Formula; Symmetry; System; Theory; Distance r(N–O) to the nearest O (counting atoms neighbouring N or its initial position) [Å]; N–O stretching force constant for the nearest O among the neighbors of N and of its initial site [eV/Å²]; Distance r(N–O) to the 2nd nearest of the O atoms adjacent to N or to its site before relaxation [Å]; k_stretch(N–O) for the 2nd nearest O neighbouring N or its starting site [eV/Å²]; Distance r(N–Hf) to the nearest Hf (counting atoms neighbouring N or its initial position) [Å]; N–Hf stretching force constant for the nearest Hf among the neighbors of N and of its initial site [eV/Å²]
monoclinic hafnia; P2_1/c; O-site N (NO), threefold O site, defect charge +4, 1 unpaired e⁻, N moved off the site, effectively an interstitial beside the vacated site; PBEsol; 1.35; 25.3; 1.37; 19.5; 2.30; 4.5